First-principles data

Ge2Te3 in C2/m was studied in r2SCAN+rVV10, harmonic, where its min ω_opt(Γ) (r2SCAN, < 0 if imaginary) equals 35 cm^-1, its max. phonon frequency at q = 0 (r2SCAN, without NAC) equals 277 cm^-1, its lowest cell-doubling phonon frequency (r2SCAN, negative if imaginary) equals 14 cm^-1, its r²SCAN minimum phonon frequency (negative if imaginary, otherwise set to 0) equals 0 cm^-1, its highest phonon frequency calculated with r2SCAN equals 281 cm^-1 and its centre of gravity of the r²SCAN vibrational density of states equals 128 cm^-1.
Within r2SCAN, harmonic, Ag2PdSc in I4/mmm is found to have a min ω_opt(Γ) (r2SCAN, < 0 if imaginary) of 99 cm^-1, a max. phonon frequency at q = 0 (r2SCAN, without NAC) of 216 cm^-1, a lowest cell-doubling phonon frequency (r2SCAN, negative if imaginary) of 69 cm^-1, a r²SCAN minimum phonon frequency (negative if imaginary, otherwise set to 0) of 0 cm^-1, a highest phonon frequency calculated with r2SCAN of 227 cm^-1 and a centre of gravity of the r²SCAN vibrational density of states of 137 cm^-1.
Within harmonic phonons (r2SCAN, with PBEsol+U's Born charges), Mg16Cr7PN24 in Pm is found to have a min ω_opt(Γ) (r2SCAN, < 0 if imaginary) of 117 cm^-1, a max. phonon frequency at q = 0 (r2SCAN, without NAC) of 947 cm^-1, a lowest cell-doubling phonon frequency (r2SCAN, negative if imaginary) of 69 cm^-1, a r²SCAN minimum phonon frequency (negative if imaginary, otherwise set to 0) of 0 cm^-1, a highest phonon frequency calculated with r2SCAN of 959 cm^-1 and a centre of gravity of the r²SCAN vibrational density of states of 436 cm^-1.
Ga2O2Sc5 in Imma was studied in r2SCAN, harmonic, where its min ω_opt(Γ) (r2SCAN, < 0 if imaginary) equals 34 cm^-1, its max. phonon frequency at q = 0 (r2SCAN, without NAC) equals 548 cm^-1, its lowest cell-doubling phonon frequency (r2SCAN, negative if imaginary) equals 11 cm^-1, its r²SCAN minimum phonon frequency (negative if imaginary, otherwise set to 0) equals 0 cm^-1, its highest phonon frequency calculated with r2SCAN equals 548 cm^-1 and its centre of gravity of the r²SCAN vibrational density of states equals 238 cm^-1.
TiGa3 in Pm-3m was studied in r2SCAN, harmonic, where its min ω_opt(Γ) (r2SCAN, < 0 if imaginary) equals 146 cm^-1, its max. phonon frequency at q = 0 (r2SCAN, without NAC) equals 250 cm^-1, its lowest cell-doubling phonon frequency (r2SCAN, negative if imaginary) equals 82 cm^-1, its r²SCAN minimum phonon frequency (negative if imaginary, otherwise set to 0) equals 0 cm^-1, its highest phonon frequency calculated with r2SCAN equals 258 cm^-1 and its centre of gravity of the r²SCAN vibrational density of states equals 151 cm^-1.
Within r2SCAN, harmonic, CoMgSi2 in Cmcm is found to have a min ω_opt(Γ) (r2SCAN, < 0 if imaginary) of 153 cm^-1, a max. phonon frequency at q = 0 (r2SCAN, without NAC) of 379 cm^-1, a lowest cell-doubling phonon frequency (r2SCAN, negative if imaginary) of -83 cm^-1, a r²SCAN minimum phonon frequency (negative if imaginary, otherwise set to 0) of -83 cm^-1 and a highest phonon frequency calculated with r2SCAN of 408 cm^-1.
Within r2SCAN, harmonic, Zr3AlC2 MAX phase in P63/mmc is found to have a min ω_opt(Γ) (r2SCAN, < 0 if imaginary) of 55 cm^-1, a max. phonon frequency at q = 0 (r2SCAN, without NAC) of 595 cm^-1, a lowest cell-doubling phonon frequency (r2SCAN, negative if imaginary) of 35 cm^-1, a r²SCAN minimum phonon frequency (negative if imaginary, otherwise set to 0) of 0 cm^-1, a highest phonon frequency calculated with r2SCAN of 627 cm^-1 and a centre of gravity of the r²SCAN vibrational density of states of 313 cm^-1.
Within r2SCAN, harmonic, B36SbSc17 in R-3m is found to have a min ω_opt(Γ) (r2SCAN, < 0 if imaginary) of 86 cm^-1, a max. phonon frequency at q = 0 (r2SCAN, without NAC) of 805 cm^-1, a lowest cell-doubling phonon frequency (r2SCAN, negative if imaginary) of 80 cm^-1, a r²SCAN minimum phonon frequency (negative if imaginary, otherwise set to 0) of 0 cm^-1, a highest phonon frequency calculated with r2SCAN of 806 cm^-1 and a centre of gravity of the r²SCAN vibrational density of states of 483 cm^-1.